First-principles data

TiW2NbO8 in Imm2, (010) surface, 10.3 Å film
functional: DFT (PBEsol)
calculated VBM–CBM gap: 0.00 eV